DFT results

| Formula | System | Theory | Remark | Isotropic hyperfine coupling constant of ¹⁷⁷Hf [MHz] | Dipolar ¹⁷⁷Hf hyperfine coupling constant T (A∥ = a_iso + 2T) [MHz] |
|---|---|---|---|---|---|
| m-HfO2 | pair made of H at an interstitial site and Al replacing Hf, charge -1, spin 1/2, about C1 symmetry, nucleus: Hf with 7 O at 2.07 to 2.23 Å, 3.26 Å from the atom with the most spin | r2SCAN on HSE06 geometries | hardly checked against measurements for such a metal; this charge is never the stable one; the orbital term is left out, and may be large; the isotropic part lacks core polarization | -24.3 | 4.35 |